DFT results

RPBE//rev-vdW-DF2 run on reaction Si2H6* → 2 SiH3* on Si-terminated TaSi2(10-12) precovered with 9.2 Cl per nm², periodic surface cell of 1.53 square nanometres (remark: not checked against measurements; the surface itself rearranges; the layer rearranges into a lower form than its reference; it may split as it lands; the layer rearranges into a higher form than its reference, and a lower one may exist; the layer has a lower arrangement that the search missed; may include a further rebuilding of the surface; the layer is metastable) finished: reaction energy with each species adsorbed separately = 3.10 eV
rev-vdW-DF2 on r2SCAN+rVV10 geometries run on amorphous InGaZnO4 network, reaction In-O + HBr → In-Br + H-O of one molecule with one In-O bond, at one representative 2.19 Å In–O bond, attacked In coordinated by 6 O, leaving O by 4 In at 108°, 112° and 139° to that bond (remark: the same calculation in r2SCAN+rVV10 missed its lab check on reaction energies; a learned potential made the glass; other bonds change too; the search is unsure in glasses with a metal; the molecule falls apart with no barrier; the attacked bond doesn't fully break) finished: reaction energy ΔE referenced to the isolated molecule and the bare glass, negative if favorable = 2.27 eV
optB88-vdW//rev-vdW-DF2 run on reaction Ti(N(CH3)2)2Cl2* + SiH3* → Ti(N(CH3)2)2Cl* + SiH3Cl* on Si/Ti-terminated C54-TiSi2(131) (axes a < b < c) (remark: this method puts whole depositions too far uphill) finished: reaction energy with each species adsorbed separately = 0.13 eV
rev-vdW-DF2 run on reaction Hf(CH3)2Cp2* + H* → Hf(CH3)Cp2* + CH4* on Si-terminated HfSi(210) (axes b < c < a) (remark: this method puts whole depositions too far uphill) finished: reaction energy with each species adsorbed separately = -0.89 eV